1. hexagonal VN [P-6m2], Ga in solid solution, rich limits from the elemental reference phases or the onset of spontaneous vacancy formation, neglecting secondary compound phases: r²SCAN (remark: this method missed its lab check; this route is in doubt) activation energy for V-vacancy-mediated diffusion at equilibrium under V-rich conditions, referenced to the most stable site 6.57 eV, equilibrium activation energy Q for diffusion via N vacancies in the V-rich limit, measured from its lowest-energy site 5.50 eV, equilibrium activation energy Q for diffusion via V vacancies in the N-rich limit, measured from its lowest-energy site 3.86 eV, activation energy for N-vacancy-mediated diffusion at equilibrium under N-rich conditions, referenced to the most stable site 13.62 eV